Computed values

hybrid DFT (HSE06) run on GaN (gallium nitride), complex formed by a lithium-on-gallium substitution and a calcium-on-gallium substitution, charge -2, spin 1/2, about Cs symmetry, nucleus: Ga with 4 N at 1.94 to 1.96 Å, 3.35 Å from the atom with the most spin finished: ⁶⁹Ga quadrupole coupling constant = 5.03 MHz, electric field gradient asymmetry parameter = 0.77, spin density integrated over the atom's Voronoi cell = -0.001 electrons, spin-up minus spin-down p occupation in the atom's PAW sphere = -0.001 electrons